Calculated properties

DFT-PBEsol gives Nb_Hf in a stack of (010)-oriented m-HfO2 between (001)-oriented TiN electrodes with an O excess of 7.5 nm⁻² (3.0 Å from the outer electrode plane, interface 1, nearest neighbours 7 O, 9.4×10¹³ per cm²) (remark: one site in one model) a number of electrons transferred from the defect to the electrode (Bader) of 0.34 and a Q_Bader(Nb) of 2.70 e.
DFT-r2SCAN gives interstitial F in amorphous HfO2 and amorphous SiO2 layers between TiN(001) electrodes, with O in excess by 1.7 per nm² (11.1 Å from the electrode's outer plane at interface 1 (with the amorphous HfO2) and 1.1 Å from the boundary between the oxides, in the amorphous HfO2, 8.6×10¹³ per cm²) (remark: one site in one model) a number of electrons transferred from the defect to the electrode (Bader) of -0.51, a Q_Bader(F) of -0.77 e and a closest-neighbor bond length of the F atom, to Hf of 2.140 angstrom.